DFT results

## L10 NiCu in P4/mmm
GGA-PBEsol results
E_form: 0.0 eV/atom

## YNiZn4 in P-6m2
r²SCAN results
net magnetic moment μ: 0.0 μ_B/atom

## KMn4NCl6 in Pma2
HSE06 results
calculated smallest valence-to-conduction band separation at the same k-point: 3.93 eV
density ρ: 2.67 g/cm^3

## Sc2AlC2Cl in R3m
r2SCAN+rVV10 results
E_form: -1.1 eV/atom